Computed values

scission of surface-bound COOH into surface-bound CO and OH on Ru(10-15); RPBE//rev-vdW-DF2; E_TS − E_IS, with the adsorbed reactant as initial state 0.37 eV
Mo(CH3NCH2)_ads → Mo_ads + CH3NCH2_ads on molybdenum (110); rev-vdW-DF2 (remark: this method missed its lab check); E_TS − E_IS, with the adsorbed reactant as initial state 0.49 eV
the reaction cyclo[C(CH2CH3)CH2CH2CHCH]* → EtCpH* + H* on Ir(111), EtCpH: 1-ethylcyclopentadiene; RPBE//rev-vdW-DF2; E_TS − E_IS, with the adsorbed reactant as initial state 0.40 eV
TiNBr2(a) → TiBr2(a) + N(a) step on the TiN(100) slab with a terminating layer of N and Ti atoms; RPBE//rev-vdW-DF2; E_TS − E_IS, with the adsorbed reactant as initial state 3.00 eV
C–O bond scission in CO* to give C* + O* on the Rh(111) surface precovered with 9.9 CO/nm², supercell area of 1.01 nm²; rev-vdW-DF2 (remark: this method missed its lab check on clean surfaces' barriers); E_TS − E_IS, with the adsorbed reactant as initial state 3.46 eV; reverse barrier height, E_b,rev, from products at infinite separation on the surface 1.72 eV; E_TS relative to the gas-phase reactant 1.93 eV; change in transition-state energy from the clean surface, with both energies relative to the gas 1.24 eV